Simulation summary

PBE run on ordered Cd0.2Zn0.8S (Cm) finished: lattice parameter along the a axis = 6.767 Å, b = 3.907 Å, c-axis lattice parameter = 16.27 Å
PET-OMAD-S (machine-learned potential) run on AgCuAl2(010) surface (Cm), film 4.4 angstroms in thickness finished: surface energy per unit area = 1.26 J m-2
PBEsol run on ordered Si2.5Ge1.5C (Cm), neutral Si monovacancy (V_Si) (site 4 of 5), pure-element reservoirs, 30-atom supercell (remark: doubtful: a label or description may not fit the structure that was computed) finished: energy of formation = 1.50 eV
PBEsol run on SnGeSeO3, 2D form (remark: doubtful: the cell and its end members may not have kept one structure) finished: E_mix (reference: SnGeO4 and SnGeSe4 sheets of the same type) = 87.94 meV/atom
PBE run on RhAuPb4 (I422) finished: lattice parameter along the a axis = 7.112 Å, c-axis lattice parameter = 5.874 Å, density = 12.62 g/cm³, mean NN distance = 3.011 Å, minimum interatomic distance = 2.937 Å
vdW-DF-cx run on CsCl-type CoAl (remark: doubtful: it includes the strain energy of another functional's geometry) finished: E_f = -0.62 eV/atom; vs lab value: formation enthalpy -26.4 kcal/mol (298 K)
PBEsol run on Fe2PtPd (Pmmm) finished: Voigt-Reuss-Hill Poisson ratio ν_VRH = 0.298, longitudinal wave speed c_L in a polycrystal = 5.174 km/s, polycrystalline transverse sound velocity = 2.774 km/s, Debye temperature from elastic constants = 389.4 K
PBEsol+D3(BJ) run on InAl2As3 (Imm2), (010) surface, 18.7 Å film (remark: doubtful: it includes the strain energy of another functional's geometry) finished: surface energy per unit area = 1.05 J m-2
PBE run on ScSi2TaO8 (I-4m2), neutral Sc-on-Ta antisite, 48-atom cell (remark: doubtful: the moment doesn't fit the electron count, so bands are partly filled on this k-mesh) finished: total spin magnetic moment of the cell = 1.86 μ_B, maximum atom-resolved spin moment = 0.125 μ_B
PBE+D4 run on LiAg(001) surface (I41/amd), film 9.1 angstroms in thickness finished: electron work function = 3.34 eV
LDA run on ordered Sc0.6In0.4N (Immm), Ti on the Sc site (Ti_Sc) (site 1 of 2), substitution level 1/9 finished: substitution energy E_sub = 1.18 eV
LDA run on Pd, film, in (10-10) orientation,, around 9 angstroms thick, outermost palladium swapped out for cobalt finished: density of states N(E) averaged over approximately E_F ± 0.2 eV = 1.679 states/eV per atom, spin polarization near the Fermi level = -76.64 %, maximum atom-resolved spin moment = 1.941 μ_B